DFT results

PET-OMAD-S (machine-learned potential) gives tetragonal AuCu<sub>2</sub>In in P4/mmm (remark: without LO-TO splitting) a highest zone-center phonon of 185 cm⁻¹.

GAM gives rhombohedral CuLaSeTe in R-3m a formation energy of -0.85 eV per atom.

PBEsol gives tetragonal AsCu<sub>2</sub>PSi<sub>2</sub>Ta<sub>2</sub> in P4mm a lowest optical phonon at the zone centre (negative if imaginary) of 70.64 cm⁻¹.

PBEsol gives orthorhombic CoRh<sub>2</sub>Ru<sub>2</sub> in Immm a magnetic moment of 0.17 μB per atom.

r²SCAN predicts that monoclinic BrIn<sub>2</sub>S<sub>4</sub>Sc in C2/m (lattice fixed to that of ScBi<sub>2</sub>S<sub>4</sub>Br) has a computed band gap of 0.59 eV.

PET-MAD-S 1.6 (machine-learned potential) predicts that Al5AsSb4 in R3m (-2.4% biaxial strain in the (0001) plane) has a volume of 27.2 Å³ per atom.

HSE06 predicts that triclinic CuNb<sub>2</sub>OS<sub>5</sub> in P1 has a volume of 21.6 Å³ per atom.

MACE-MPA-0 (machine-learned potential) predicts that monoclinic Al<sub>2</sub>BNP<sub>2</sub> in Cm has a bulk modulus of 100 GPa.